Computed values

Formula	Case	Functional	Remark	Result
short-circuited TiN(111)/Hf0.5Zr0.5O2(001)/TiN(111) capacitor with a polar Pca2_1 film and Ti-terminated electrodes	8 cation planes thick, ordered alloy, rock-salt TiN strained to fit the film, abrupt single-domain model, polarization counted from cubic fluorite, with Al in place of the metal of the electrode's first plane at its top interface	TASK on r2SCAN+rVV10 geometries	not checked against measurements; electrons in the film probably pin an interface's barrier	Δ[(φ_n,top + φ_n,bottom)/2] between polarization states (up − down) 0.01 eV
a shorted capacitor of polar (Pca21) Hf0.5Zr0.5O2 (111) between Pt(111) electrodes	6 cation planes thick, ordered alloy, fcc Pt strained to fit the film, abrupt single-domain model, polarization counted from cubic fluorite, with Si in place of all the outermost cations at its top interface	TASK on r2SCAN+rVV10 geometries	not checked against measurements; an electrode reconstructed; rough, as the potential in the film isn't linear	Δ[(φ_n,top + φ_n,bottom)/2] between polarization states (up − down) -1.07 eV
ferroelectric Pca2_1 Hf0.5Zr0.5O2(001) film sandwiched between W(110) electrodes under short-circuit conditions	8 cation planes thick, ordered alloy, bcc W strained to fit the film, abrupt single-domain model, polarization counted from cubic fluorite, with Pt in place of the metal of the electrode's first plane at its top interface	r2SCAN+rVV10	not checked against measurements; an electrode reconstructed	Δ[(φ_n,top + φ_n,bottom)/2] between polarization states (up − down) 0.28 eV; energy difference between polarization states (up minus down) -1.10 J m⁻²; top electrode (TE) bias at which neither polarisation direction is energetically favoured (first-order approximation) 0.89 V
tetragonal P4mm PbZr0.5Ti0.5O3(001) slab between two Co-terminated CoAl(001) contacts held at the same potential	16 cation planes thick, ending in (Zr,Ti)O2 below and PbO above, ordered alloy, CsCl-type CoAl strained to fit the film, abrupt single-domain model	RPBE on r2SCAN+rVV10 geometries	not checked against measurements; sensitive to spin; a band edge may be pinned at the Fermi level; a band edge is near the Fermi level in r2SCAN+rVV10, so carriers may spill into the film	Δ[(φ_n,top + φ_n,bottom)/2] between polarization states (up − down) 0.06 eV
ferroelectric Pca2_1 HfO2(111) film sandwiched between Ru(0001) electrodes under short-circuit conditions	6 cation planes thick, hcp Ru strained to fit the film, abrupt single-domain model, polarization counted from cubic fluorite, with 1/2 H added for each outermost cation at its top interface	LDA on r2SCAN+rVV10 geometries	not checked against measurements	Δ[(φ_n,top + φ_n,bottom)/2] between polarization states (up − down) -0.12 eV; energy difference between polarization states (up minus down) -0.16 J m⁻²
TiN/Al0.67Sc0.33N/TiN stack in short circuit ((0001)-oriented wurtzite film, Ti-terminated (111) electrodes)	8 cation planes thick, ordered alloy with zigzag chains of the rarer cation, rock-salt TiN strained to fit the film, abrupt single-domain model, with Pt in place of the metal of the electrode's first plane at its top interface	LDA on r2SCAN+rVV10 geometries	not checked against measurements; the electrode is strained by up to 5.6%; an electrode reconstructed	Δ[(φ_n,top + φ_n,bottom)/2] between polarization states (up − down) -0.16 eV; energy difference between polarization states (up minus down) -1.88 J m⁻²
a shorted capacitor of polar (Pca21) HfO2 (001) between Ti-ended TiN(111) electrodes	8 cation planes thick, rock-salt TiN strained to fit the film, abrupt single-domain model, polarization counted from cubic fluorite, with 1/2 O removed and 1/2 F added for each outermost cation at its top interface	RPBE on r2SCAN+rVV10 geometries	not checked against measurements	Δ[(φ_n,top + φ_n,bottom)/2] between polarization states (up − down) -0.26 eV; energy difference between polarization states (up minus down) -0.16 J m⁻²
tetragonal-phase (P4mm) PbTiO3(001) with RuO2-terminated SrRuO3(001) top and bottom contacts shorted together	17 cation planes thick, ending in PbO, cubic perovskite SrRuO3 strained to fit the film, abrupt single-domain model, with Ca in place of all the outermost cations at its top interface	LDA on r2SCAN+rVV10 geometries	not checked against measurements; sensitive to spin; a band edge is near the Fermi level in r2SCAN+rVV10, so carriers may spill into the film	Δ[(φ_n,top + φ_n,bottom)/2] between polarization states (up − down) -0.13 eV
short-circuited Rh(111)/Hf0.5Zr0.5O2(111)/Rh(111) capacitor with the film in the ferroelectric Pca2_1 phase	6 cation planes thick, ordered alloy, fcc Rh strained to fit the film, abrupt single-domain model, polarization counted from cubic fluorite, with 1/2 O added and 1/2 H added for each outermost cation at its top interface	TASK on r2SCAN+rVV10 geometries	not checked against measurements	Δ[(φ_n,top + φ_n,bottom)/2] between polarization states (up − down) 0.12 eV